At the DFT (PBE) level, SiZr2TiO8 (Pmm2) (remark: doubtful) shows a hole effective mass (harmonic mean over directions) of 1.887 m0. According to DFT (PBE), Ti3ZnLa2O10 (I-4m2) has an a-axis length of 3.841 Å, a lattice parameter c of 27.41 Å, a volumetric mass density of 5.313 g/cm^3 and an average nearest-neighbour interatomic distance of 1.990 Å.